| Formula | System | Method | Remark | Excess s-electron population in the atomic sphere over that of the same atom in the absence of the defect |
|---|---|---|---|---|
| amorphous In-Ga oxide (In:Ga = 1:1) | In atom (with a share of the trapped electrons; neighbours O at 2.08, 2.11 and 2.27 Å; nearest metal Ga at 2.65 Å; 1.47 Å from the defect) at an O vacancy with one H 3.3 Å away (charge -1; as H on metal; the missing O was bonded to 1 In and 2 Ga; the metals nearest to the vacant site are In at 1.5 Å, Ga at 1.7 Å, Ga at 2.7 Å, Ga at 3.5 Å and In at 3.7 Å) | r2SCAN | a learned potential made the glass; metals trap two of the electrons, and in HSE06 such forms are almost never as stable as charge +1 | 0.19 |
| Ga-Zn-O in the amorphous phase (Ga:Zn at. ratio 1:2) | Zn atom (with a share of the trapped electrons; neighbours O at 1.94 and 1.94 Å; nearest metal Ga at 2.47 Å; 1.29 Å from the defect) at an O vacancy (charge 0; the missing O was bonded to 1 Ga and 2 Zn; nearest metals Zn at 1.3 Å, Ga at 1.6 Å, Zn at 2.2 Å, Zn at 3.4 Å and Ga at 3.4 Å) | r2SCAN | a learned potential made the glass | 0.12 |
| In-Zn-O in the amorphous phase (In:Zn at. ratio 1:3) | Zn atom (with a share of the trapped electrons; neighbours O at 1.93 and 2.05 Å; nearest metal Zn at 2.37 Å; 1.65 Å from the defect) at an O vacancy with one H 3.2 Å away (charge -1; as H on metal; the missing O was bonded to 4 Zn; the metals nearest to the vacant site are Zn at 1.5 Å, Zn at 1.6 Å, Zn at 2.0 Å, Zn at 2.7 Å and Zn at 3.2 Å) | r2SCAN | a learned potential made the glass; it may ionize in a larger cell; metals trap two of the electrons, and in HSE06 such forms are almost never as stable as charge +1 | 0.13 |
| In-Ga-O in the amorphous phase (In:Ga at. ratio 1:2) | Ga atom (with a share of the trapped electrons; neighbours O at 1.87, 1.95 and 1.97 Å; nearest metal Ga at 2.42 Å; 1.6 Å from the defect) at an O vacancy (charge 0; the missing O was bonded to 3 Ga; nearest metals Ga at 1.4 Å, Ga at 1.6 Å, Ga at 2.3 Å, In at 3.2 Å and In at 3.7 Å) | r2SCAN | a learned potential made the glass; includes a lasting rearrangement of the glass | 0.13 |
| amorphous multicomponent oxide with In, Ga and Zn cations in a mole ratio of 2:1:3 | In atom (with a share of the trapped electrons; neighbours O at 2.10, 2.17 and 2.28 Å; nearest metal Ga at 2.66 Å; 1.72 Å from the defect) at an O vacancy with one H 3.6 Å away (charge -1; as H on metal; the missing O was bonded to 1 In, 2 Ga and 1 Zn; the metals nearest to the vacant site are Ga at 1.3 Å, In at 1.7 Å, Zn at 2.7 Å, Ga at 3.1 Å and Zn at 3.3 Å) | r2SCAN | a learned potential made the glass; metals trap two of the electrons, and in HSE06 such forms are almost never as stable as charge +1 | 0.15 |
| amorphous In-Ga-Zn oxide (In:Ga:Zn = 4:1:1) | Zn atom (with a share of the trapped electrons; neighbours O at 1.93, 1.94 and 2.15 Å; nearest metal In at 2.64 Å; 1.76 Å from the defect) at an O vacancy with one H 3.6 Å away (charge -1; as H on metal; the missing O was bonded to 2 In, 1 Ga and 1 Zn; the metals nearest to the vacant site are Zn at 1.8 Å, In at 1.8 Å, Zn at 2.5 Å, In at 2.7 Å and In at 3.5 Å) | r2SCAN | a learned potential made the glass; it may ionize in a larger cell; metals trap two of the electrons, and in HSE06 such forms are almost never as stable as charge +1 | 0.05 |
| In-Ga-O in the amorphous phase (In:Ga at. ratio 1:5) | Ga atom (with a share of the trapped electrons; neighbours O at 1.95, 1.96, 1.97 and 2.01 Å; nearest metal Ga at 2.50 Å; 1.85 Å from the defect) at an O vacancy (charge 0; the missing O was bonded to 4 Ga; nearest metals Ga at 1.9 Å, Ga at 1.9 Å, Ga at 2.4 Å, Ga at 2.8 Å and Ga at 3.1 Å) | r2SCAN | a learned potential made the glass; includes a lasting rearrangement of the glass | 0.07 |
| amorphous In-Ga-Zn oxide (In:Ga:Zn = 5:1:6) | In atom (with a share of the trapped electrons; neighbours O at 2.14, 2.19, 2.23 and 2.35 Å; nearest metal Zn at 2.53 Å; 2.51 Å from the defect) at interstitial H (charge -1; as a hydroxyl; nearest metals Zn at 2.3 Å, Zn at 2.4 Å, Zn at 2.5 Å, In at 2.5 Å and Zn at 2.8 Å) | r2SCAN | a learned potential made the glass; it may ionize in a larger cell; metals trap two of the electrons, and in HSE06 such forms are almost never as stable as charge +1 | 0.15 |
| amorphous In-Ga-Zn oxide (In:Ga:Zn = 1:4:1) | Ga atom (with a share of the trapped electrons; neighbours O at 1.93, 1.95 and 2.14 Å; H at 1.80 Å; nearest metal Ga at 2.47 Å; 1.28 Å from the defect) at an O vacancy holding one H (charge -1; as H on metal; the missing O was bonded to 2 Ga and 1 Zn; nearest metals Ga at 1.3 Å, Ga at 1.7 Å, Zn at 2.1 Å, Ga at 3.0 Å and Ga at 3.5 Å) | r2SCAN | a learned potential made the glass; metals trap two of the electrons, and in HSE06 such forms are almost never as stable as charge +1 | 0.09 |
| Ga-Zn-O in the amorphous phase (Ga:Zn at. ratio 1:1) | Ga atom (with a share of the trapped electrons; neighbours O at 1.85, 1.85 and 1.94 Å; nearest metal Ga at 2.46 Å; 1.43 Å from the defect) at an O vacancy with one H 2.2 Å away (charge -1; as H on metal; the missing O was bonded to 2 Ga and 2 Zn; the metals nearest to the vacant site are Ga at 1.4 Å, Ga at 1.6 Å, Zn at 2.1 Å, Zn at 2.6 Å and Zn at 2.7 Å) | r2SCAN | a learned potential made the glass; metals trap two of the electrons | 0.07 |
| Ga-Zn-O in the amorphous phase (Ga:Zn at. ratio 5:1) | Ga atom (with a share of the trapped electrons; neighbours O at 1.83, 1.88 and 1.93 Å; nearest metal Ga at 2.45 Å; 1.48 Å from the defect) at an O vacancy with one H 2.1 Å away (charge -1; as H on metal; the missing O was bonded to 3 Ga; the metals nearest to the vacant site are Ga at 1.5 Å, Ga at 1.6 Å, Ga at 2.1 Å, Ga at 3.2 Å and Zn at 3.3 Å) | r2SCAN | a learned potential made the glass; metals trap two of the electrons | 0.08 |
| amorphous InGaZnO4 of low density (4.75 g/cm³) | Ga atom (with a share of the trapped electrons; neighbours O at 1.85, 1.88 and 1.89 Å; nearest metal Zn at 2.45 Å; 4.6 Å from the defect) at interstitial H (charge -1; as a hydroxyl; nearest metals Zn at 2.6 Å, Zn at 2.7 Å, In at 3.0 Å, Ga at 3.5 Å and In at 3.8 Å) | r2SCAN | a learned potential made the glass; the structure isn't a minimum in HSE06; metals trap two of the electrons, and in HSE06 such forms are almost never as stable as charge +1; includes a lasting rearrangement of the glass | 0.09 |
| Ga-Zn-O in the amorphous phase (Ga:Zn at. ratio 1:5) | Zn atom (with a share of the trapped electrons; neighbours O at 1.96, 1.98 and 2.23 Å; nearest metal Zn at 2.42 Å; 2.22 Å from the defect) at interstitial H (charge -1; as a hydroxyl; nearest metals Zn at 2.2 Å, Zn at 2.3 Å, Zn at 2.3 Å, Zn at 2.4 Å and Zn at 2.5 Å) | r2SCAN | a learned potential made the glass; it may ionize in a larger cell; metals trap two of the electrons, and in HSE06 such forms are almost never as stable as charge +1 | 0.13 |
| amorphous multicomponent oxide with In, Ga and Zn cations in a mole ratio of 3:1:2 | In atom (with a share of the trapped electrons; neighbours O at 2.15, 2.21, 2.24, 2.28 and 2.40 Å; nearest metal In at 2.78 Å; 2.86 Å from the defect) at interstitial H (charge -1; as a hydroxyl; nearest metals Ga at 2.3 Å, Zn at 2.5 Å, In at 2.6 Å, In at 2.8 Å and Zn at 2.8 Å) | r2SCAN | a learned potential made the glass; it may ionize in a larger cell; metals trap two of the electrons, and in HSE06 such forms are almost never as stable as charge +1 | 0.07 |